We ran SevenNet-0 (machine-learned potential) on Mg2MnCoNi4N2 (space group I4/mmm) (remark: not the ground state) and found that its formation energy is -0.19 eV/atom.